r2SCAN run on monoclinic Ag8Zn2Sn [C2/m, monoclinic] finished: formation energy = 0.07 eV per atom
r2SCAN run on AcB2O4I [P-1] finished: formation energy = -2.81 eV per atom
r2SCAN run on monoclinic Ta2NiP [P21/m, monoclinic] finished: colour CIELAB (L*) = 76, colour CIELAB (a*) = 1, colour CIELAB (b*) = 3, colour CIELAB (C*) = 3
r2SCAN run on monoclinic BiGeF7 [P21, monoclinic] finished: hole mass (at 10° from the normal to the ab plane) = 0.70 m_e, hole mass (along b) = 1.9 m_e, hole mass (at 10° from a) = 3.7 m_e
r²SCAN+U run on trigonal KNpVCl6 [P-31c, trigonal] finished: formation energy = -2.10 eV per atom
r2SCAN run on monoclinic Sc4BBr3Cl2 [C2/m, monoclinic] finished: field gradient Vzz (B) = -0.23 ×10²¹ V/m², field gradient's asymmetry (B) = 0.24, quadrupole coupling size (B) = 0.223 MHz, highest NQR line (B) = 0.113 MHz, field gradient Vzz (Cl) = -0.86 ×10²¹ V/m², field gradient's asymmetry (Cl) = 0.40
r2SCAN run on orthorhombic Mn3Ta2S8 [Pbam, orthorhombic] finished: magnetic moment = 0.69 μB per atom
r2SCAN run on tetragonal FeRh3Zn2 [P4/mmm, tetragonal] finished: states at the Fermi level per eV per atom of its element (Fe 3d) = 0.14, states at the Fermi level per eV per atom of its element (Rh 4d) = 0.33, states at the Fermi level per eV per atom of its element (Zn 3d) = 0.015
r2SCAN run on orthorhombic V12RuSi3 [Pmmm, orthorhombic], 99Ru Mössbauer spectroscopy finished: isomer shift against Ru metal (Ru) = 0.44 mm/s, quadrupole coupling (Ru) = 0.17 mm/s, field gradient Vzz (Ru) = 2.20 ×10²¹ V/m², field gradient's asymmetry (Ru) = 0.34
r2SCAN run on Mg2IrPt [P4/mmm] finished: mean Bader charge (Mg) = 1.62 e, mean Bader charge (Ir) = -1.67 e, mean Bader charge (Pt) = -1.58 e
r²SCAN+rVV10 run on HgAsP [Cm] finished: mean Bader charge (Hg) = 0.15 e, mean Bader charge (As) = 0.08 e, mean Bader charge (P) = -0.23 e
r²SCAN+rVV10 run on monoclinic Ba2CuAgN [P21/m, monoclinic] finished: unscreened plasma energy of free electrons = 2.42 eV, least unscreened plasma energy over polarisations = 0.81 eV, sunlight absorbed by an opaque piece = 60 %, daylight through a 10 nm film = 37 %, width of hyperbolic range = 0.51 eV, mean interband ε2 from 800 to 2500 nm = 9.3
r²SCAN+U+rVV10 shifted to the HSE06 gap run on monoclinic NaCa2CrCl8 [P2/m, monoclinic] finished: refractive index at 589 nm (at 41° from c) = 1.79, refractive index at 589 nm (at 40° from a) = 1.79, refractive index at 589 nm (along b) = 1.80
r²SCAN+rVV10 run on Rb4Ac3PuS8 [R-3m] finished: electron mass (in the ab plane) = 8.7 m_e
r²SCAN+rVV10 run on C8H16N2O6S [C2/c] finished: electron effective mass = 22.00 electron masses
r²SCAN+rVV10 run on rhombohedral Pd3VTe4 [R3m, rhombohedral] finished: electrons per atom (filled shells, Te 5p) = 4.2, band centre from the Fermi level (filled shells, Te 5p) = -3.43 eV